Simulation summary

LAK + Landauer transport predicts that Sc solute at the bcc Mo Σ7 (321)[-111] STGB (Mo-site substitution, solute areal density 1.08 nm⁻²) (remark: the same calculation in r2SCAN missed its lab check on pure metals' clean boundaries; may not be converged) has a RA_doped − RA_clean of 0.1 fΩ m², a specific resistance of 0.902 fΩ m², an average electron reflection coefficient of 50.8 % and an area-normalised Landauer conductance, G/A of 0.5636 ×10¹⁵ S/m².

r2SCAN with a full core hole predicts that an O atom (of a hydroxyl; neighbours Ga at 1.89 Å (which has 4 O), Ga at 1.89 Å (4 O); H at 1.048 Å; 1.05 Å from the defect) at interstitial H (charge +1; as a hydroxyl; nearest metals Ga at 2.2 Å, Ga at 2.3 Å, Ga at 2.6 Å, Ga at 2.8 Å and Ga at 3.4 Å) in amorphous GaZnO_x (Ga/Zn = 2/1) (1 eV broadening applied, energy calibrant: measured ZnO peak) (remark: not checked against measurements; a learned potential made the glass) has an O K-edge XANES peak height (absolute cross section, peak 1 of 2) of 1.19 Mb and a σ_peak (O K-edge, 2nd of 2 peaks) of 1.20 Mb.

r2SCAN+rVV10//rev-vdW-DF2 predicts that WOF4 at Si-terminated WSi2(112) (tetragonal polymorph) precovered by 4.8 CH3 per nm² (in-plane cell area 1.24 nm²) (remark: the same calculation in rev-vdW-DF2 missed its lab check on clean surfaces; it binds differently on the clean surface) has an E_ads − E_ads(clean surface), positive if weaker of 0.23 eV.

RPBE on r2SCAN geometries gives one impact of a neutral 15 eV Ar atom on (100) surface of silicon, initially bare with p(2×2) buckled dimers, after addition of 10.2 chlorine atoms per square nanometer (perpendicular impact 0.1 Å from the topmost atom (Cl), trajectory 0.10 Å from Cl at +1.0 Å relative to the top and 1.68 Å from Si at the top, substrate T = 0 K) (remark: not checked against measurements; one trajectory, not a mean) an E(relaxed slab) + E(departed species at rest) − E(initial slab) − E(free projectile) of 3.84 eV.

r2SCAN+rVV10 predicts that a H adatom on Ag(100) has a shortest interatomic distance to Ag at the top of the lowest hopping barrier of 1.80 angstrom, a height above the topmost atom of the clean surface at the saddle point of the lowest-barrier hop of 1.09 angstrom, a Bader charge in the transition state (TS) of the easiest hop of -0.23 e and an abs(μ_spin) on the adatom (Hirshfeld, easiest-hop saddle) of 0.00 μB.

PBEsol (partly with r2SCAN force constants) + T-matrix and Boltzmann transport predicts that Co_i in aluminium nitride (AlN) (q = +1, S = 2/2, without phonon–carrier scattering, n_def = 1×10²⁰ cm⁻³) (remark: the same calculation in r2SCAN missed its lab check on dopants that give free carriers; the defect's scattering is probably a little low; leaves out scattering by the defect's spin or reorientation) has a mean phonon-defect scattering rate at 2 THz (force-constant perturbation only) of 0.11 ns⁻¹, a mean phonon-defect scattering rate at 3 THz (force-constant perturbation only) of 0.67 ns⁻¹, a mean phonon-defect scattering rate at 4 THz (force-constant perturbation only) of 2.6 ns⁻¹, a mean phonon-defect scattering rate at 6 THz (force-constant perturbation only) of 36 ns⁻¹, a mean phonon-defect scattering rate at 8 THz (force-constant perturbation only) of 90 ns⁻¹ and a mean phonon-defect scattering rate at 12 THz (force-constant perturbation only) of 100 ns⁻¹.

PBEsol gives the band of the symmetric Ge-F stretch of F bonded to two Ge (6 modes per cell) on fluorinated rutile GeO2(110), with 5.6 terminal F and 5.6 bridging F per nm² (1.1 nm² cell) (remark: not checked against measurements) an integrated IR absorption intensity per cell, polarised along the surface normal of 61 km/mol.

HSE06 + one-dimensional multiphonon theory gives a vacancy of Zr in ZrSiO4 (I41/amd) (net spin 1 μB at charge +1 and 0 μB at charge 0) (remark: the carrier changes its orbital on the way; from an extrapolated curve; near or past the s-wave limit, so it only shows fast capture; such values missed their lab check badly, and real capture can be far faster) a hole capture cross section by direct multiphonon emission at room temperature for the defect in charge state 0 of 3.2e-14 cm², a hole capture cross section by direct multiphonon emission at 150 K for the defect in charge state 0 of 4.8e-14 cm², a hole capture cross section by direct multiphonon emission at 450 K for the defect in charge state 0 of 2.4e-14 cm², a direct multiphonon hole capture coefficient at room temperature for the defect in charge state 0 of 1.9e-07 cm³/s and a thermal activation energy of σp near 300 K, hole capture by the defect in charge state 0 of -0.02 eV.

ωB97M-V//r2SCAN+rVV10 with a CCSD(T) cluster correction predicts that the etch step (*O)2Si(OH)2 + HF(g) + HF(g) → (*O)2SiF(OH) + HF(g) + H2O(g) (HF replacing OH, with a second HF as the proton's relay) on OH-covered amorphous SiO2 (4.1 nm⁻²) (four-coordinate silicon site, initial bond distances to oxygen 1.60, 1.63, 1.64 and 1.64 Å, 1.45 nm² cell) (remark: not checked against measurements; one patch of a glass that a learned potential made; one site of one small amorphous model; the surface is metastable, as it has a lower form) has an E_ads of both molecules together before reaction (negative if bound) of -1.09 eV, a ΔE_rxn (separated reactants → separated products) of -0.22 eV, a final-state energy before desorption, relative to the separated reactants of -1.03 eV and a combined desorption energy of the two gas-phase products of 0.80 eV.

RPBE on r2SCAN geometries predicts that molybdenum diffusing by the vacancy mechanism in hexagonal dipalladium silicide (Pd2Si) (P-62m) (occupying the Pd lattice site, associated with a missing Pd atom) (remark: not checked against measurements; activation energies built on it missed their lab check) has an activation energy for migration in the [001] direction of 1.32 eV, an upper bound on the migration barrier for three-dimensional diffusion of 1.54 eV and a maximum saddle-point energy of the dopant-moving jumps, with the lowest dopant–vacancy pair as zero of 1.32 eV.

PBEsol on HSE06 geometries predicts that a nearest-neighbor Al_Ga–Fe_Ga pair in β-gallium sesquioxide (C2/m) (charge 0, spin 5/2, on the Ga site with 6 O at a mean 2.00 Å and the Ga site with 6 O at a mean 2.00 Å, about C1 symmetry, nucleus: Al with 6 O at 1.89 to 2.00 Å, part of the defect, 3.03 Å from the atom with the most spin) has a ²⁷Al nuclear quadrupole coupling constant (NQCC) of 2.18 MHz and a spin density integrated over the atom's Voronoi cell of 0.004 electrons.

PBE0-D3(BJ)/SMD//B3LYP-D4 gives the aqueous cleavage of the Si-Si bond of Si(OH)-Si at a corner of a ten-atom cage cut from silicon and capped with H, as on a (111) face (a cluster model of silicon) by HF with H3O⁺ (3 additional explicit water molecules, 1 M preassociated etchant, alternative associative pathway, not the lowest path found) (remark: this method missed its lab check) a Gibbs energy of activation at 25 °C taken as the largest increase from the reactants or any preceding minimum of 118.2 kJ mol⁻¹.

r2SCAN predicts that a nearest-neighbor C_O–Sr_Hf pair in o-hafnium(IV) oxide (Pca2_1) (net charge -2, oxygen site of coordination number 4, defect symmetry C1) has a C–O bond length at the defect of 1.598 angstrom and a total magnetic moment (spin contribution) of 0 μB.

transition-state theory with Eckart tunneling on ωB97M-V//ωB97X-D3(BJ) predicts that the gas-phase protonolysis of (MeCp)Rh(chd) by HCOOH, giving Rh(HCOO)(chd) and MeCpH (MeCpH: 1-methylcyclopentadiene, chd: 1,3-cyclohexadiene) (remark: this method missed its lab check on rates) has a base-10 logarithm of the limiting high-pressure rate constant k∞ in cm³ molecule⁻¹ s⁻¹ at 100 °C of -30.6, a base-10 logarithm of the limiting high-pressure rate constant k∞ in cm³ molecule⁻¹ s⁻¹ at 200 °C of -27.4, a base-10 logarithm of the limiting high-pressure rate constant k∞ in cm³ molecule⁻¹ s⁻¹ at 300 °C of -25.2 and a base-10 logarithm of the limiting high-pressure rate constant k∞ in cm³ molecule⁻¹ s⁻¹ at 400 °C of -23.7.

r2SCAN on r2SCAN+rVV10 geometries gives an F atom (bonded to C; one of 3 alike) of intact adsorbed CF3COOH on bare Co(0001) (coverage 1.19 per nm²) a ground-state Bader charge of F of -0.67 e, a Bader charge of F with the core hole (hole charge included) of 0.04 e, a ΔN_Bader of the adsorbate (core-hole state minus ground state, overestimates charge transfer) of 0.45 and a max–min spread in initial-state F 1s chemical shifts among like atoms of 0.14 eV.

optB88-vdW//rev-vdW-DF2 predicts that the reaction Rh(EtCp)(chd)* → Rh(cyclo[CH2CHCHCHCHCH])(EtCp)* + H* on Rh(111) precovered with 5.7 NH per nm² (1.57 nm² cell, chd: 1,3-cyclohexadiene) (remark: the same calculation in rev-vdW-DF2 missed its lab check on clean surfaces' barriers; it binds differently on the clean surface) has a coverage-induced shift of the transition-state energy from its clean-surface value, both relative to the gas phase of 0.92 eV.

DD-RSH-CAM predicts that Sc_Sb in orthorhombic diantimony triselenide (Pnma) (4c site, 5-fold coordinated by selenium, average site–Se distance 2.84 Å) has a nearest-neighbour distance dNN of Sc (neighbour: Se), charge +2 of 2.67 angstrom, a scandium displacement from the lattice site in the +2 charge state of 0.77 angstrom, a nearest-neighbour distance dNN of Sc (neighbour: Se), charge 0 of 2.54 angstrom and a scandium displacement from the lattice site in the 0 charge state of 0.27 angstrom.

PBEsol gives the band of the Al-Cl stretch of Cl bonded to Al (one mode per cell) at the reacting site after the step MoCl4* → MoCl3* + Cl* (earlier: MoCl5 dissociates at its bond to Cl) on pristine Al(111) slab (in-plane cell area of 1.1 nm²) (remark: such values missed their lab check in r2SCAN+rVV10; the product may have lower forms) a harmonic vibrational wavenumber ν̃ of 507 cm-1.

RPBE on r2SCAN geometries gives La migration by the vacancy mechanism in Ni3Si (Pm-3m) (on Ni's site, paired with a vacancy of Ni) (remark: not checked against measurements; an upper bound; activation energies built on it missed their lab check) a 3D migration barrier of 2.36 eV and a maximum saddle-point energy of the dopant-moving jumps, with the lowest dopant–vacancy pair as zero of 2.19 eV.

r2SCAN on HSE06 geometries predicts that a nearest-neighbor Mn_Ga–P_N pair in gallium mononitride (GaN) (charge +2, spin 1, about C3v symmetry, nucleus: Ga with 4 N at 1.91 to 2.02 Å, 2.96 Å from the atom with the most spin, mean of 3 alike) has a ⁶⁹Ga nuclear quadrupole coupling eQV_zz/h of 28.1 MHz and a spin density integrated over the atom's Voronoi cell of 0.010 electrons.

HSE06+D3(BJ)//r2SCAN+rVV10 gives a single Fe atom adsorbed on monolayer MoTe2 (unreacted with the surface) (remark: the same calculation in r2SCAN+rVV10 missed its lab check; an atom lies within the surface) an Eb = E_slab + E_atom − E_slab+atom of 2.64 eV.

r2SCAN+rVV10//rev-vdW-DF2 predicts that solid Pb(C9H16NS2)2 (C9H16NS2 has SMILES CCN(C(=S)[S-])C1CCCCC1) (molecular crystal, space group P-1, 2 formula units per primitive cell) (remark: the same calculation in rev-vdW-DF2 missed its lab check on differences between like compounds; melting and decomposition are ignored) has a base-10 logarithm of the vapor pressure in Pa at 25 °C of -15.5, a base-10 logarithm of the vapor pressure in Pa at 275 °C of 0.3, a base-10 logarithm of the vapor pressure in Pa at 325 °C of 1.8, a base-10 logarithm of the vapor pressure in Pa at 375 °C of 3.2 and a T_sub(P_vap = 1 Torr) of 608 K.

HSE06 on r2SCAN+rVV10 geometries predicts that monolayer ZrS2 on a polar monolayer of CuBiP2S6 (√3×√3 on 1×1 cells, rotated by 30°, the polar layer strained to fit, the polar layer's dipole away from ZrS2, which lies on its side without the Cu) (remark: not checked against measurements) has a valence band maximum relative to the vacuum above (at 0.47 of the way from Γ to M in the supercell's folded zone) of -6.859 eV, a layer 1 contribution to the VBM (layers counted from the bottom) of 96 %, a layer 2 contribution to the VBM (layers counted from the bottom) of 4 %, a conduction-band minimum relative to the vacuum above (M point, folded supercell BZ) of -5.097 eV, a fraction of the CBM state localized on layer 1 from the bottom of 1 % and a fraction of the CBM state localized on layer 2 from the bottom of 99 %.

r2SCAN gives Tl-doped InGaZnO4 (R3m, 11.1% of Zn sites substituted, 1.4×10²¹ cm⁻³) (crystal with separate Ga and Zn layers, neutral dopants in a periodic supercell, undoped r2SCAN lattice parameters, without SOC) (remark: the same calculation in HSE06 missed its lab check) a calculated host band gap change from the same number of free electrons alone (jellium countercharge, no dopant atoms) of -0.002 eV, an increase in the absorption threshold energy on adding the same number of electrons to the undoped host in jellium of 1.354 eV, a Drude effective mass of the pure host with as many conduction electrons on a homogeneous positive background of 0.465 mₑ and an unscreened plasma frequency of the undoped host with the same number of electrons in a jellium background of 2.01 eV.

HSE06 on r2SCAN geometries predicts that an In atom (bonded to 5 O; to 6 O without the defect; 4.00 Å from the defect) at an O vacancy (charge +2; the missing O was bonded to 2 In and 2 Ga; nearest metals Ga at 2.0 Å, Ga at 2.1 Å, In at 2.4 Å, In at 2.5 Å and Ga at 3.2 Å) in amorphous InGaO_x (In/Ga = 1/1) (remark: such values missed their lab check, which had only other elements; a learned potential made the glass) has a C_Q(¹¹⁵In) of -313 MHz.

LAK on r2SCAN geometries gives a Zn atom (neighbours O at 1.90, 1.94 and 2.01 Å; H at 1.80 Å; nearest metal Zn at 2.83 Å; 1.8 Å from the defect) at an O vacancy holding one H (charge +1; as H on metal; the missing O was bonded to 1 In and 3 Zn; nearest metals In at 2.0 Å, Zn at 2.1 Å, Zn at 2.3 Å, Zn at 3.1 Å and Zn at 3.2 Å) in amorphous In-Zn oxide (In:Zn = 1:5) (remark: such values missed their lab check; a learned potential made the glass) a ⁶⁷Zn quadrupole coupling C_Q (eQV_zz/h) of -23.1 MHz and an asymmetry ηQ of the quadrupole coupling tensor of 0.45.

HSE06 on r2SCAN geometries gives an In atom (neighbours O at 2.08, 2.17, 2.19, 2.27 and 2.47 Å; nearest metal Ga at 2.97 Å; 1.94 Å from the defect) at an O vacancy with one H 2.3 Å away (charge 0; as H on metal; the missing O was bonded to 2 In and 1 Ga; the metals nearest to the vacant site are Ga at 1.6 Å, In at 1.9 Å, In at 3.3 Å, In at 3.4 Å and Ga at 3.6 Å) in amorphous In-Ga-Zn oxide (In:Ga:Zn = 2:3:1) (remark: not checked against measurements; a learned potential made the glass; this method's Ga and In couplings were 30 to 70% too small in two measured radicals; the isotropic part lacks core polarization; this form is never the stable one in HSE06) a ¹¹⁵In Fermi contact hyperfine coupling of 2050 MHz, a smallest-magnitude principal value of the ¹¹⁵In hyperfine tensor of 1972 MHz, a principal hyperfine parameter Aii of ¹¹⁵In (second largest in magnitude) of 1975 MHz and a principal value of A(¹¹⁵In) with the largest magnitude of 2204 MHz.

r2SCAN+rVV10//rev-vdW-DF2 predicts that AlH(CH3) adsorbed on Al-terminated θ-CuAl2(001) precovered with 2.2 dmap per nm² (1.83 nm² cell, dmap: 1-dimethylamino-2-propoxide) (remark: the same calculation in rev-vdW-DF2 missed its lab check on clean surfaces; the surface itself rearranges) has a formation energy relative to Al(s) and CH4(g) of -0.14 eV.

r2SCAN on HSE06 geometries gives a nearest-neighbor Hf_La–v_O pair in A-lanthanum sesquioxide (charge -3, spin 1, on the O site with 4 La at a mean 2.39 Å, about Cs symmetry, nucleus: La with 7 O at 2.39 to 2.82 Å, 6.58 Å from the atom with the most spin) (remark: hardly checked against measurements for such a metal; the ground state is unsure; the orbital term is left out, and may be large; the isotropic part lacks core polarization) an A_iso(¹³⁹La) of 5.75 MHz and a ¹³⁹La dipolar hyperfine term A_dip (A∥ = A_iso + 2A_dip) of -0.35 MHz.

r2SCAN+rVV10 predicts that Zr-doped rocksalt ZnO with Zr on 4.17% of cation sites and charge-compensating cation vacancies on 4.17% (zero pressure, one Zn44Zr2O48 SQS) has a Q_Bader(Zr), mean of 2.62 e, a Q_Bader(Zn), mean of 1.34 e and a Q_Bader(O), mean of -1.33 e.

HSE06 ΔSCF on r2SCAN+rVV10 geometries gives an Al atom (in C4H10AlO; bonded to O and C, and to 2 O of the surface) of the adsorbed product of the step O-H* + AlMe2(OiPr) → O-AlMe(OiPr)* + CH4 on hydroxylated wurtzite ZnO(10-10), with 3.0 terminal OH, 3.0 bridging OH and 3.0 H2O per nm² (coverage 0.75 per nm²) (remark: not checked against measurements; the product may have lower forms) a ΔBE(Al 2p3/2) vs. Al bonded to O and 2 C in AlMe2(OiPr) gas of -1.19 eV.

r2SCAN with half a core hole predicts that an O atom (neighbours In at 2.05 Å (which has 6 O), In at 2.05 Å (6 O), In at 2.11 Å (6 O)) in amorphous In-Ga-Zn-O (In:Ga:Zn = 3:1:1) (pristine, quenched model 7, 1 eV broadening, energies calibrated against the measured ZnO peak) (remark: not checked against measurements; a learned potential made the glass) has an O K-edge XANES peak height (absolute cross section, peak 1 of 2) of 1.09 Mb and a σ_peak (O K-edge, 2nd of 2 peaks) of 0.85 Mb.